First-principles data

amorphous In-Zn oxide (In:Zn = 2:1), H atom (of a hydroxyl; nearest O at 0.971 and 2.10 Å; its O has Zn at 2.03 Å (which has 5 O), Zn at 2.05 Å (4 O), Zn at 2.18 Å (6 O)) at interstitial H (charge -1; as a hydroxyl; nearest metals Zn at 2.4 Å, Zn at 2.5 Å, Zn at 2.5 Å, Zn at 2.6 Å and In at 3.0 Å) by DFT (r2SCAN) (remark: such values missed their lab check, which had only other elements; a learned potential made the glass; it may ionize in a larger cell; metals trap two of the electrons, and in HSE06 such forms are almost never as stable as charge +1) -> quadrupole coupling C_Q of ²H 0.279 MHz, field-gradient asymmetry η 0.06
amorphous-phase Ga2O3, H atom (of a hydroxyl; nearest O at 0.987 and 1.69 Å; its O has Ga at 1.89 Å (which has 5 O), Ga at 1.99 Å (4 O)) at interstitial H (charge -1; as a hydroxyl; nearest metals Ga at 2.4 Å, Ga at 2.5 Å, Ga at 2.7 Å, Ga at 2.7 Å and Ga at 2.8 Å) by DFT (r2SCAN) (remark: such values missed their lab check, which had only other elements; a learned potential made the glass; metals trap two of the electrons) -> quadrupole coupling C_Q of ²H 0.222 MHz, field-gradient asymmetry η 0.08
amorphous In-Ga-Zn-O (In:Ga:Zn = 1:2:1), H atom (of a hydroxyl; nearest O at 0.967 and 2.51 Å; its O has Ga at 1.90 Å (which has 4 O), Ga at 1.95 Å (5 O)) at interstitial H (charge +1; as a hydroxyl; nearest metals Ga at 2.4 Å, Ga at 2.5 Å, Zn at 2.9 Å, In at 3.1 Å and Ga at 3.2 Å) by LAK on r²SCAN geometries (remark: such values missed their lab check, which had only other elements; a learned potential made the glass) -> quadrupole coupling C_Q of ²H 0.295 MHz, field-gradient asymmetry η 0.08
low-density non-crystalline InGaZnO4 (mass density 5.53 g/cm³), H atom (of a hydroxyl; nearest O at 0.993 and 1.83 Å; its O has Ga at 1.90 Å (which has 5 O), Zn at 2.10 Å (4 O), Zn at 2.13 Å (4 O)) at interstitial H (charge +1; as a hydroxyl; nearest metals Ga at 2.3 Å, Zn at 2.4 Å, Zn at 2.5 Å, Zn at 2.5 Å and Ga at 2.9 Å) by LAK on r²SCAN geometries (remark: such values missed their lab check, which had only other elements; a learned potential made the glass) -> quadrupole coupling C_Q of ²H 0.211 MHz, field-gradient asymmetry η 0.10